First-principles data

compound  space group  case  method  remark  result
η2-AlCu  C2/m  +2.4% equibiaxial strain in (100), other strain components zero  GGA-PBE  -  density of states within about 0.2 eV of the Fermi level 0.229 states/eV per atom; energy relative to the unstrained cell 12.37 meV/atom; mean in-plane stress, positive in tension 5.549 GPa
C1 In1 Sn1 V1  P3m1  -  r²SCAN  -  density of states within about 0.2 eV of the Fermi level 0.488 states/eV per atom; mean Fermi velocity 4.119 10⁵ m/s; spin polarisation near the Fermi level 38.29 %; largest spin moment on one atom 1.685 μB
C3 Ge1 Si3 Sn1  Cm  +0.75% (001) biaxial strain  r²SCAN  -  density of states within about 0.2 eV of the Fermi level 0.048 states/eV per atom; energy relative to the unstrained cell 1.485 meV/atom; mean in-plane stress, positive in tension 2.333 GPa
Hg1 Na3  Fm-3m  at a pressure of 6 GPa  SCAN  -  density of states within about 0.2 eV of the Fermi level 0.396 states/eV per atom; mean Fermi velocity 8.038 10⁵ m/s
ordered PtS0.5Se1.5  Cm  -  GGA-PBE  doubtful  density of states within about 0.2 eV of the Fermi level 0.161 states/eV per atom
Pb2NbRuO6  P4/mmm  -2.25% biaxial strain in the (001) plane  LDA  -  density of states within about 0.2 eV of the Fermi level 0.362 states/eV per atom; spin polarisation near the Fermi level -14.59 %; largest spin moment on one atom 0.581 μB
VSnSe4  -  sheet, -2% uniaxial strain along a shortest lattice vector  GGA-PBEsol  -  density of states within about 0.2 eV of the Fermi level 0.363 states/eV per atom; energy relative to the unstrained cell 1.747 meV/atom; uniaxial stress, positive in tension -0.796 N/m
Ba1 C1 Hg2 Te1  P3m1  -  LDA  -  density of states within about 0.2 eV of the Fermi level 0.043 states/eV per atom
Cu1 Sb1 Se2  Immm  -  rev-vdW-DF2  -  density of states within about 0.2 eV of the Fermi level 0.195 states/eV per atom
Ge1 Pb1  F-43m  in the unit cell of SnGe  optB88-vdW  -  density of states within about 0.2 eV of the Fermi level 0.131 states/eV per atom
Cd2 Sc1  Fd-3m  in the unit cell of ScAl2  r²SCAN  -  density of states within about 0.2 eV of the Fermi level 0.931 states/eV per atom
CsCl-type NiGa  -  -3% equibiaxial strain in (110), other strain components zero  vdW-DF2  -  density of states within about 0.2 eV of the Fermi level 0.508 states/eV per atom; mean Fermi velocity 6.381 10⁵ m/s; energy relative to the unstrained cell 20.17 meV/atom; mean in-plane stress, positive in tension -8.624 GPa
Cd2 Se2 Sn1 Te1  Imm2  in the unit cell of Ge2SnSe2Te  GGA-PBEsol  -  density of states within about 0.2 eV of the Fermi level 0.232 states/eV per atom
Ca2 Li1 O6 Os1  Fm-3m  -  WC  -  density of states within about 0.2 eV of the Fermi level 0.399 states/eV per atom
C3 Mo2 Ti2  R3m  -  GGA-PBE  -  density of states within about 0.2 eV of the Fermi level 0.538 states/eV per atom
O5 V1 W1  I4mm  at a pressure of 6 GPa  r²SCAN  -  density of states within about 0.2 eV of the Fermi level 0.307 states/eV per atom
HfNb2N3  P-3m1  -  GGA-PBEsol  -  density of states within about 0.2 eV of the Fermi level 0.406 states/eV per atom
ordered PdAl0.75Ga0.25  R3  -  r²SCAN  -  density of states within about 0.2 eV of the Fermi level 0.234 states/eV per atom
As1 Bi1 Ca1 Sn2  P3m1  -  PW91  -  density of states within about 0.2 eV of the Fermi level 0.580 states/eV per atom
ordered NbMoS2.5Se1.5  -  sheet, isotropic in-plane strain of +2%  GFN1-xTB (tight binding)  -  density of states within about 0.2 eV of the Fermi level 0.918 states/eV per atom; energy relative to the unstrained cell 6.986 meV/atom; mean in-plane stress, positive in tension 1.512 N/m
ordered Zn0.5Hg0.5S0.5Te0.5  P4/mmm  -  WC  -  density of states within about 0.2 eV of the Fermi level 0.322 states/eV per atom; mean Fermi velocity 8.271 10⁵ m/s
Al1 As2 B3 N2  R3m  -  SCAN  -  density of states within about 0.2 eV of the Fermi level 0.056 states/eV per atom
diamond cubic Sn  -  -  r²SCAN  -  density of states within about 0.2 eV of the Fermi level 0.024 states/eV per atom
Nb1 O3 Sr1  P4/mbm  -  GGA-PBE  -  density of states within about 0.2 eV of the Fermi level 0.260 states/eV per atom